First-principles data

With HSE06@PBE, we obtain for orthorhombic Mo1 O9 W2 (No. 65) (+1.5% biaxial strain in the (100) plane) a calculated band gap of 1.80 eV. With PET-MAD-S 1.6 (machine-learned potential), we obtain for trigonal Al1 B1 N2 (No. 156) (+2% biaxial strain in the (0001) plane) a cell volume per atom of 8.5 A^3/atom. With DFT-PBE, we obtain for trigonal C1 Ge6 Si5 (No. 156) (at 10 GPa) an electronic density of states near the Fermi level (within about 0.4 eV) of 0.105 states/eV per atom. With HSE06@PBE, we obtain for hexagonal N8 Si3 Zr3 (No. 174) (on the lattice of Ge3Si3N8) (remark: doubtful: a control may not isolate what it is meant to, or may not be quite as described) a calculated band gap of 2.15 eV. With HSE06@PBE, we obtain for rocksalt silver chloride (No. 225) (started as P21/m) a calculated band gap of 2.35 eV. As measured, it has a band gap of 3.2 eV (indirect). Calculations on La2RuAlO6 (C2/m) with MACE-MPA-0 (machine-learned potential) (remark: without LO-TO splitting) yield a highest optical phonon frequency at Γ of 615 1/cm. Calculations on a 2D sheet of Al2 Se1 Te1 with HSE06@PBE (remark: doubtful) yield an IP of 5.85 eV. With AM05, we obtain for Heusler MnCo2Ge a cell volume per atom of 11.3 A^3/atom. Calculations on NiAs-type CrSb (P63/mmc) with DFT (LDA) yield an electronic density of states near the Fermi level (within about 0.2 eV) of 0.600 states/eV per atom, a ⟨v_F⟩ of 4.340 10⁵ m/s, a near-E_F spin polarization of 19.77 % and a maximum local spin moment of 2.708 μB. Experimentally, CrSb (P63/mmc) has an ordered moment of 2.7 μB (for Cr, 298 K, neutron diffraction). With DFT-PBEsol, we obtain for rhombohedral Co1 Rh1 (No. 166) (at 8 GPa) a unit-cell parameter a of 2.587 Å, a c-axis length of 12.36 Å, a D_calc of 11.26 g/cm^3, an average nearest-neighbor distance of 2.544 Å, a minimum first-shell distance around Rh of 2.544 Å and a longest Rh–X distance (X = first-shell neighbor) of 2.587 Å. Calculations on Mn3Pt (P63/mmc) (+4.5% uniaxial strain along [1-100]) with DFT-r2SCAN (remark: doubtful: it includes the strain energy of another functional's geometry) yield a strain energy per atom of 10.33 meV per atom. With HSE06@PBE, we obtain for GeSiO4 (Cmmm) a calculated band gap of 4.63 eV. With DFT-PBE, we obtain for ScGaN2 (R-3m) (on the lattice of ScInN2) a min. optical phonon freq. at Γ (imag. as negative) of -90.60 1/cm, an orientationally averaged electronic relative permittivity ε_r,∞ of 10.45 and a zero-frequency electronic refractive index (directional average) of 3.233. With MACE-MPA-0+D3(BJ) (machine-learned potential), we obtain for trigonal Cu2 Ga1 In1 O4 (No. 164) (+2.4% biaxial strain in the (0001) plane) (remark: without LO-TO splitting) a highest optical phonon frequency at Γ of 672 1/cm. With SCAN, we obtain for IrRu3O8 (Cmmm) an electronic density of states near the Fermi level (within about 0.4 eV) of 0.495 states/eV per atom. Calculations on MgZn2O3 (Pmm2) with DFT-r2SCAN yield a formation energy from the elements of -2.03 eV per atom.